First-principles data

Q: What does HISS give for the (11-20) surface plane of Al2 Ga2 N3 P1 (R3m) (8.2 Å thick layer)?
A: The E_vac − E_CBM is 3.23 eV.

Task: estimate the GGA-PBEsol result for Bi1 Sb1 Ti2 Zr2 (I4mm).
Answer: E_form -0.52 eV/atom